| Compound | Symmetry | Theory | Formation energy from the elements [eV atom⁻¹] |
|---|---|---|---|
| tetragonal KGaGeO4 | No. 82 | PBEsol | -1.88 |